Compound & Symmetry & Theory & Energy gain ΔE of the spin-spiral (SS) state vs. the lowest collinear state [meV per magnetic atom] & Spin-spiral twist rate q [° per nm] & Modulation period of the spiral spin structure [Å] & Angle away from parallel or antiparallel alignment for the spiral's nearest rotating spins [degrees] \\
\hline
NiIn2Te4 & P-3m1 & r²SCAN & 1.7 & 565 & 6 & 60 \\